- ordered InP0.6Sb0.4(11-20) slab (R3m), 8.7 Å film: DFT (PBEsol) surface energy σ 0.47 J m-2
- B2 CsH(110) slab, 16.3 Å film: DFT (PBEsol) (remark: doubtful: it includes the strain energy of another functional's geometry) surface energy σ 0.19 J m-2
- Zn2PI(11-20) slab (R3m), 8.1 Å film: DFT (PBE) (remark: doubtful: it includes the strain energy of another functional's geometry) surface energy σ 0.24 J m-2
- LiPd2Cu(110) slab (Fm-3m), 6.4 Å film: DFT (PBE) surface energy σ 1.21 J m-2
- CuP2(001) slab (P21/c), 10.5 Å film: PBE+D3(BJ) (remark: doubtful: it includes the strain energy of another functional's geometry) surface energy σ 1.59 J m-2
- CdSb(010) slab (Pbca), 12.4 Å film: vdW-DF-cx surface energy σ 0.49 J m-2
- WRuO4 (Cmmm), (010) surface, 10.2 Å film: DFT (PBE) (remark: doubtful: it includes the strain energy of another functional's geometry) surface energy σ 1.00 J m-2
- C40 TaSi2(0001) slab (P6222), 4.4 Å film: DFT (PBEsol) (remark: doubtful: it includes the strain energy of another functional's geometry) surface energy σ 2.41 J m-2
- RuAl2N3(010) slab (Pmmn), 4.2 Å film: DFT-LDA (remark: doubtful: it includes the strain energy of another functional's geometry) surface energy σ 1.61 J m-2
- Mo (Im-3m), (110) surface, 8.8 Å film: DFT-LDA surface energy σ 3.25 J m-2 [observed: Mo (Im-3m): mean surface energy = 1.96 J/m² (solid-vapor, at the melting point)]
- ThAg2(10-11) slab (P6/mmm), 10.3 Å film: r2SCAN+D3(BJ) surface energy σ 1.43 J m-2
- 4H-Ag(0001) slab (P63/mmc), 4.7 Å film: PBE+D4 (remark: doubtful: it includes the strain energy of another functional's geometry) surface energy σ 1.23 J m-2 [observed: Ag (Fm-3m): mean surface energy = 1.13 J/m²]